DFT results

With r2SCAN+U, we obtain for AgCu$_2$F$_6$ (No. 12) a mean Bader atomic volume of silver of 15.7 Å^3, a mean Bader atomic volume of copper of 9.0 Å^3 and a mean Bader atomic volume of fluorine of 13.5 Å^3. With r2SCAN+rVV10, we obtain for PdSnS$_3$ (No. 12) a computed minimum direct band gap with spin-orbit coupling of 1.53 eV.